Calculated properties

According to PET-OMAD-S (machine-learned potential), Zn6WO8 (Fm-3m, No. 225) (at 2 GPa) has a cell volume per atom of 11 Å3/atom.

According to GFN1-xTB (tight binding), Cu7Ni (Fm-3m, No. 225) has an arithmetic mean of the Voigt and Reuss shear moduli of 18.46 GPa, a VRH Young's modulus of 51.15 GPa, an elastic stiffness constant C11 of 90.01 GPa, an elastic stiffness constant C12 of 66.95 GPa, an elastic stiffness constant C44 of 25.30 GPa and a polycrystalline Poisson's ratio ν (Hill average) of 0.386.

At the PET-OMAD-S (machine-learned potential) level, an atomically thin sheet of WMoS2Se2 (+3.2% biaxial strain in its plane) shows a lowest Γ-point phonon frequency excluding acoustic modes (imaginary reported as negative) of 60.38 1/cm.

At the MACE-MPA-0 (machine-learned potential) level, GaAl2Sb3 (Imm2, No. 44) (+1% uniaxial strain along [010]) shows a strain energy E_s of 0.633 meV per atom and a stress along the uniaxial loading direction (positive for tension) of 0.678 GPa.

At the PET-OMat-S+D3(BJ) (machine-learned potential) level, Ga2TeSe (P-6m2) (at 4 GPa) (remark: without LO-TO splitting) shows a maximum zone-center phonon frequency (no LO-TO splitting) of 310 1/cm.

According to PBEsol, Ni2InSb (P4/mmm, No. 123) has a density of 9.413 g/cm3, a nearest-neighbor distance averaged over all atoms of 2.728 Å, a unit-cell parameter a of 4.380 Å, a length of lattice vector c of 3.255 Å and an average of the 12 shortest interatomic distances from the Ni site of 2.851 Å.

At the PBEsol level, Rb3Ca2Cl7 (I4/mmm, No. 139) (+2% biaxial strain in the (110) plane, other dimensions held) shows a nearest-neighbor distance averaged over all atoms of 2.871 Å, a shortest Rb–X distance (X in the first shell) of 3.270 Å and a first-shell Rb bond distance (max.) of 3.853 Å.

At the GFN1-xTB (tight binding) level, SiSn (R3m, No. 160) (-3% biaxial strain in the (0001) plane) shows a strain energy E_s of 17.50 meV per atom and an average in-plane normal stress (+ tensile, − compressive) of -3.471 GPa.